Q: What does DFT (PBE) give for a (11-21) slab of Si2Y [No. 191]?
A: The work function is 4.0 eV.
When Si2Y (phase not stated) is measured, the work function is 3 eV.

Task: estimate the r2SCAN meta-GGA result for a (0001) slab of CO2W2 [No. 194].
Answer: work function 6.8 eV

Task: estimate the r²SCAN+rVV10 result for a (110) slab of IrSnY2 [No. 225].
Answer: work function 3.3 eV

Task: estimate the r2SCAN meta-GGA result for the (112) surface of HoPd2Si2 [I4/mmm].
Answer: work function 4.4 eV

Task: estimate the r2SCAN meta-GGA result for the (100) surface of MgAuAs [F-43m].
Answer: work function 4.1 eV

Q: What does r²SCAN+rVV10 give for the (103) surface of LuIr2Ge2 [I4/mmm]?
A: The work function is 4.6 eV.

Task: estimate the DFT (PBE) result for a (101) slab of Ag2BaSi2 [No. 139].
Answer: work function 2.3 eV

Q: What does r²SCAN+rVV10 give for a (001) slab of ordered LiHf0.5Zr0.5Sb [No. 115]?
A: The work function is 3.4 eV.

Q: What does DFT (PBE) give for a (111) slab of B2Ir2La [No. 70]?
A: The work function is 2.7 eV.

Q: What does r²SCAN+rVV10 give for a (111) slab of InPb3 [No. 221]?
A: The work function is 3.9 eV.

Task: estimate the r2SCAN meta-GGA result for a (11-20) slab of Ga7Te8Zn [No. 160].
Answer: work function 4.9 eV

Task: estimate the r2SCAN meta-GGA result for a (001) slab of PdPt2Si [No. 140].
Answer: work function 5.1 eV

Task: estimate the DFT (PBE) result for the (103) surface of LaAl3Ge [P4/mmm].
Answer: work function 3.8 eV

Task: estimate the r2SCAN meta-GGA result for a (001) slab of BTa2 [No. 63].
Answer: work function 3.7 eV

Task: estimate the DFT (PBE) result for the (100) surface of rock-salt ThN [Fm-3m].
Answer: work function 2.0 eV
When ThN (Fm-3m) is measured, the work function is 3.1 eV.

Q: What does r²SCAN+rVV10 give for the (001) surface of NbRh [Pmma]?
A: The work function is 4.8 eV.

Task: estimate the DFT (PBE) result for the (11-20) surface of V5Pt [P-3m1].
Answer: work function 4.6 eV

Q: What does r2SCAN meta-GGA give for the (001) surface of NaHf2RuAu2 [P4/mmm]?
A: The work function is 1.7 eV.

Q: What does r2SCAN meta-GGA give for a (0001) slab of AcGePd [No. 194]?
A: The work function is 1.9 eV.

Task: estimate the r2SCAN meta-GGA result for a (331) slab of Ga2Ir [No. 225].
Answer: work function 4.5 eV

Task: estimate the r²SCAN+rVV10 result for the (100) surface of RhSbO4 [I41md].
Answer: work function 6.3 eV

Q: What does r2SCAN meta-GGA give for a (103) slab of BiO2Y2 [No. 139]?
A: The work function is 3.6 eV.

Task: estimate the r²SCAN+rVV10 result for the (001) surface of Ta7Mo2Tl [P4/nmm].
Answer: work function 4.1 eV

Task: estimate the DFT (PBE) result for a (111) slab of BiLa3 [No. 221].
Answer: work function 3.0 eV